When cubic WO$_{3}$ [Pm$\bar{3}$m, cubic] (+1% biaxial strain in the (001) plane) is calculated with r2SCAN meta-GGA (remark: doubtful), the electron band mass is 0.27 m₀. In experiments on unstrained WO3 (P21/c), the electron mass is 0.9 m_e (298 K, approximate value). When monoclinic ScYSi$_{2}$O$_{7}$ [C2, monoclinic] (+1.5% biaxial strain in the (001) plane, other dimensions held) is calculated with DFT (PBE), the electron band mass is 2.20 m₀. We ran DFT (PBE) on rhombohedral Cs$_{2}$ClBr [R$\bar{3}$m, rhombohedral] and found that its electron band mass is 0.41 m₀. We ran DFT (PBE) on RbCuTiN2 [P-4m2] (-1.5% uniaxial strain along [100]) and found that its electron band mass is 0.42 m₀.